First-principles data

formula	space group	system	experimental value	method	result
(111) YRa₅O₆ surface	C2/m	-	-	r²SCAN	work function 2.20 eV
In₂IrEu	Cmcm	-	-	r²SCAN	magnetic moment 1.73 μB per atom
(112̄1) Ir₃LaGe₂ surface	P6/mmm	-	-	r2SCAN+rVV10	work function 4.37 eV
ordered Ta₀.₅Nb₀.₅WS₄	Pmm2	-	-	r2SCAN+D4	magnetic moment 0.00 μB per atom
SnPb₃O₅	P2₁	-	-	r2SCAN+rVV10	density 8.33 g/cm³; energy above competing phases 127 meV/atom; cohesive energy 4.35 eV/atom
Zr₄InTe₈	R3̄m	-	-	r2SCAN+rVV10	formation energy -0.95 eV per atom
Cs4Au	Cmmm	-	-	r2SCAN+rVV10	formation energy -0.12 eV per atom
ordered AgIn₀.₅Ga₀.₅S₂	I4̄	-	-	r²SCAN	density 4.76 g/cm³; energy above competing phases 0 meV/atom; cohesive energy 3.45 eV/atom
In₈As₇N	F4̄3m	-	-	r²SCAN	volume 26.6 Å³ per atom
MoMg₃O₆	R3	-	-	r2SCAN, with faces that a learned potential relaxed and DFT didn't	formation energy of a 5 nm particle, from slabs that a learned potential relaxed and DFT didn't -2.525 eV per atom
Er2FeGa8	P4/mmm	-	-	r²SCAN	formation energy -0.44 eV per atom
Zr₃Sr₂O₈	C2/m	-	-	HSE	calculated band gap 5.51 eV
NiGeO3	R-3	-	-	HSE06 (on a learned potential's structures, which DFT didn't relax again where its forces were small, with any size correction from that potential's own relaxations, and in HSE06's lattice)	migration barrier for interstitial Cu along the easiest path, by HSE06 1.388 eV
(116) D023 zirconium trialuminide surface	I4/mmm	-	ZrAl3 (phase not stated): work function = 3.31 eV (1400 K, approximate)	r²SCAN	work function 4.16 eV
HgSnSe	Cmme	(001) surface	-	r2SCAN+rVV10	surface energy 0.31 J/m²
MnSiO3	C2/c	-	-	r2SCAN+U	magnetic moment 0.00 μB per atom
V2Fe3Ge	P63/mmc	-	-	r²SCAN	density 7.33 g/cm³; energy above competing phases 121 meV/atom; cohesive energy 4.64 eV/atom; states at Fermi level 0.90 per eV per atom
Al₃AgAs₂Se₂	P4̄m2	-	-	r2SCAN's bands and phonons, by Fröhlich's formula	Fröhlich coupling α of the more strongly coupled carrier, with r2SCAN's phonons 0.6
(111) GaNi₉Y₂ surface	Cmmm	-	-	r²SCAN	surface energy 2.02 J/m²
PrCuS2	P21/c	-	-	r²SCAN	formation energy -1.60 eV per atom
PaSc3	P-6m2	-	-	r²SCAN	density 6.22 g/cm³; energy above competing phases 40 meV/atom; cohesive energy 4.57 eV/atom; states at Fermi level 1.44 per eV per atom
orpiment (As2S3)	P21/c	-	-	r2SCAN+rVV10	magnetic moment 0.00 μB per atom
(111) ZnCu₂Zr surface	Fm3̄m	-	-	r²SCAN	surface energy 1.94 J/m²
Sc3GeN2	P63/mmc	-	-	r²SCAN	share of the equilibrium shape on {0001} 2 %